DFT results

According to r²SCAN, Ag2 Cd1 La1 (R-3m) has a ΔH_f of -0.28 eV/atom.
At the MACE-MPA-0 (machine-learned potential) level, Ag1 La1 Sb1 (I41md) shows a ΔH_f of -0.73 eV/atom.
At the SCAN+rVV10 level, Au1 Ir2 Mg6 (P-3m1) shows a ΔH_f of -0.43 eV/atom.
At the GGA-PBEsol level, Ba6 Ca3 Mg1 Sr2 (Imm2) shows a ΔH_f of 0.03 eV/atom.
At the DFT-LDA level, Hf2ZrWN4 (Pmm2) (remark: doubtful: it includes the strain energy of another functional's geometry) shows a ΔH_f of -1.69 eV/atom.
At the r2SCAN+SOC level, Cd1 Fr2 Te2 (Ibam) shows a ΔH_f of -1.05 eV/atom.
According to rVV10, Rh2 Ta1 W5 (P-4m2) has a ΔH_f of 0.02 eV/atom.
At the HSE level, ordered GeS0.4Se0.6 (R-3m) shows a ΔH_f of -0.14 eV/atom.
According to PET-OMat-S (machine-learned potential), Hg1 In2 Se1 Te3 (P1) has a ΔH_f of -0.34 eV/atom.
At the r2SCAN-L level, ordered Cs0.5Rb1.5Te (P-4m2) shows a ΔH_f of -1.16 eV/atom.
At the PET-OMat-S (machine-learned potential) level, N1 Ni6 Zn2 (Fm-3m) shows a ΔH_f of -0.20 eV/atom.
At the DFT-LDA level, Ba2MgCdZn2Se6 (C2/m) shows a ΔH_f of -1.25 eV/atom.
According to SOGGA, B1 Ti2 (R-3m) has a ΔH_f of -0.27 eV/atom.
At the SCAN+rVV10 level, Ag2 As1 Cu1 S4 (I-42m) shows a ΔH_f of -0.19 eV/atom.
At the MACE-MPA-0 (machine-learned potential) level, Ga1 O1 Sc3 (Pm-3m) shows a ΔH_f of -1.58 eV/atom.
According to SCAN, Al2CS (I-42d) (remark: doubtful: it includes the strain energy of another functional's geometry) has a ΔH_f of -0.76 eV/atom.